DFT results

Formula	Symmetry	System	Method	Remark	Result
SnTaSSe3	P3m1, #156	-	r2SCAN+D3(BJ)	-	DOS within ~0.2 eV of EF 0.517 states/eV per atom
ReFePt	P3m1	-	r2SCAN meta-GGA	not the ground state; doubtful	ΔHf 0.06 eV per atom
Sc2MgO	R3m, #160	-	HSE06 hybrid DFT	without LO-TO splitting	top zone-centre optical mode 428 cm⁻¹
Ru7Pt	P-6m2	-	r2SCAN+SOC	-	DOS within ~0.2 eV of EF 0.835 states/eV per atom
ordered In0.25Al0.75P0.5As0.5	R3m, #160	under 4 GPa	DFT (PBEsol)	-	ε(0) 11.4
LaLuV2O8	I-4m2	-	DFT (PBEsol)	-	ΔHf -3.07 eV per atom
GaInScN3	P3m1, #156	-	DFT-LDA	-	effective mass of electrons 0.35 m₀
LaTaNbCu2	I-4m2	-	DFT-LDA	-	DOS within ~0.2 eV of EF 1.298 states/eV per atom
SnZnS2	C2/m, #12	-	HSEsol	-	V/N 20.1 Å3/atom
ordered Hf0.5Zr0.5O2	P-4m2, #115	superlattice with a 1 + 1 repeat	r2SCAN meta-GGA	-	maximum zone-centre phonon frequency ω_max of the modelled cell 659.8 cm⁻¹
Ba4AsI5	C2/m, #12	same cell size and shape as Pb4AsI5	DSH	-	calculated smallest direct gap 2.467 eV
ZnPb3S4	P4/mmm, #123	-	optB88-vdW	doubtful: it includes the strain energy of another functional's geometry	ΔHf -0.63 eV per atom
Ni9Pt2Mn	P-3m1, #164	-	r2SCAN meta-GGA	-	magnetic moment 0.97 μ_B/atom
In5Pd2Sr	Immm, #71	-	MACE-MPA-0 (machine-learned potential)	without LO-TO splitting	top zone-centre optical mode 186 cm⁻¹
TaScO4	I4_1md, #109	-	DFT (PBEsol)	without LO-TO splitting	top zone-centre optical mode 832 cm⁻¹
C54 TiGe2	-	under biaxial strain of -1% in the (001) plane	HSE06 hybrid DFT	without LO-TO splitting	top zone-centre optical mode 324 cm⁻¹